O interstitial in an W(110)-electroded amorphous HfO2 stack, 1.2 Å from the electrode's outer plane at interface 1, 8.8×10¹³ per cm²
functional: HSE06 hybrid DFT
remark: one site in one model
ΔN_Bader of the electrode due to the defect (positive for electrons gained): -1.10
Q_Bader(O): -1.29 e

dissociation step *cyclo[C(CH2CH3)(SiI)CHCHCHCH] → *EtC5H4 + *SiI on Ni2Si(100) (δ phase, Ni-terminated, axes b < a < c)
functional: harmonic transition-state theory on RPBE//rev-vdW-DF2
remark: only an estimate, as no saddle converged
log10 of the forward rate coefficient in s⁻¹ at 200 °C: 7.3
log10 of the forward rate coefficient in s⁻¹ at 300 °C: 8.3
log10 of the forward rate coefficient in s⁻¹ at 400 °C: 9.1

H3O⁺-mediated Zr–O bond hydrolysis in ZrF3–OZr(OH)3 (ZrO2 cluster model) in aqueous solution, 3 further explicit waters, etchant at 1 mol/L, hydrolysis
functional: ωB97M-V/SMD//B3LYP-D4
remark: this method missed its lab check; includes the metal's uptake of water; the metal may hold too few waters; forms with a further bridge, which can be much lower, were left out
ΔE_elec of the reactant complex vs. separated reactants: -200.6 kJ mol⁻¹
electronic energy of the Zr–O bond-breaking TS with respect to the isolated reactants: -135.0 kJ mol⁻¹
electronic energy of the post-reaction complex with respect to the separated reactants: -157.1 kJ mol⁻¹

*Al(CH3)3Cl + *TaCl4 → *Al(CH3)2Cl + *Ta(CH3)Cl4 on Al-terminated Al3Ta(110)
functional: harmonic transition-state theory on RPBE//rev-vdW-DF2
log10 of the reverse reaction rate per site in s⁻¹ at unit coverages and 300 °C: 4.3

MnP-structured PdSi(010) with 1 C adatom/cell, 137 Å² surface cell
functional: r2SCAN + Boltzmann transport
remark: this method missed its lab check on pure metals
diffuse scattering fraction 1 - p (0 for specular scattering): 0.774
⟨Δρ·d⟩ per surface, average over current directions, thick film: 17.79 μΩ cm nm
resistivity size-effect coefficient per surface, Δρ × t, thick-film limit, transport along [100]: 14.88 μΩ cm nm
resistivity size-effect coefficient per surface, Δρ × t, thick-film limit, transport along [001]: 20.70 μΩ cm nm
diffuse scattering cross-section per defect, σ_diff: 44.6 Å²
Δ(ρt) relative to the clean surface, per defect per nm²: 10.26 μΩ cm nm

ZrSiO4 (zirconium silicate) [I41/amd, No. 141], V(O) defect, in its lowest form at each charge
functional: HSE06 hybrid DFT
remark: not checked against measurements
thermodynamic transition level ε(+2/0) relative to the valence band maximum at a hydrostatic volumetric strain of -1.5%: 3.312 eV
thermodynamic transition level ε(+2/0) relative to the valence band maximum at a hydrostatic volumetric strain of +1.5%: 3.429 eV
(+2/0) charge transition level above the VBM at -2% biaxial strain in the (001) plane: 3.281 eV
(+2/0) charge transition level above the VBM at +2% biaxial strain in the (001) plane: 3.435 eV
(+2/0) charge transition level above the VBM at -1% strain under uniaxial stress along [100], most favorable defect orientation: 3.390 eV
(+2/0) charge transition level above the VBM at +1% strain under uniaxial stress along [100], most favorable defect orientation: 3.434 eV

one Fe atom on a perfect, vacancy-free 1H-MoS2 ML sheet (freestanding)
functional: RPBE on r2SCAN+rVV10 geometries
remark: the same calculation in r2SCAN+rVV10 missed its lab check
E_sheet + E_free atom − E_sheet+atom at the most stable site: 1.57 eV
ΔE_TS for atom permeation, referenced to the gas-phase atom: 0.91 eV

gas-phase ion-pair formation e⁻ + PMe2(NCO) → PMe2⁺ + NCO⁻ + e⁻
functional: PBE0-D3(BJ)//ωB97X-D3(BJ)
remark: not checked against measurements
thermochemical threshold at 0 K: 8.40 eV

Mo3Al [Pm-3n, No. 223], freestanding nanowire (growth direction [111], diameter 0.6 nm), 16 atoms per repeat, as Al4Mo12
functional: r2SCAN meta-GGA
remark: magnetic here, unlike the bulk, perhaps spuriously; functionals differ widely on its moments; its moments gain little, and may vanish with more k-points
maximum atomic magnetic moment: 0.41 μB
algebraically smallest magnetic moment on any atom (largest moment defined as positive): -0.06 μB
sum of local magnetic moments per 16-atom cell: 0.66 μB

fluorinated m-HfO2(-111) at a coverage of 18.3 F atoms nm⁻², surface F atom (bonded to Hf; 0.5 Å below the adsorbate-free surface's top heavy atom) beside intact adsorbed RuO4, coverage 0.76 per nm²
functional: PBEsol ΔSCF on r2SCAN+rVV10 geometries
remark: its lab check passed, but had no case like this; the surface is metastable, as it has a lower form; a bond of the surface opens
F 1s core ionization energy (relative to the vacuum level of the surface with no adsorbate, calibrated using one experimental peak): 691.06 eV

bare Ru(0001), Ga atom (in ClGa; bonded to Cl, and to 3 Ru of the surface) of reacted GaCl3 (split into ClGa (on Ru) and 2 × Cl (on Ru)), coverage 0.99 per nm²
functional: r2SCAN+rVV10
remark: other products may be lower
d_Ga-Cl: 2.12 Å
shortest Ga–Ru bond length to the surface: 2.53 Å
maximum Ga–Ru bond distance to the substrate: 2.57 Å
vertical position with respect to the top non-H surface atom prior to adsorption: 2.0 Å

one adsorbed C atom on an W(100) substrate
functional: transition-state theory on RPBE with r2SCAN+rVV10's prefactor
remark: the same calculation in r2SCAN+rVV10 missed its lab check on barriers
surface-diffusion hop rate per path, lowest-barrier direction, 25 °C: 3.7e-16 s⁻¹
surface-diffusion hop rate per path, lowest-barrier direction, 100 °C: 2e-10 s⁻¹
surface-diffusion hop rate per path, lowest-barrier direction, 250 °C: 0.00067 s⁻¹
surface-diffusion hop rate per path, lowest-barrier direction, 400 °C: 2.8 s⁻¹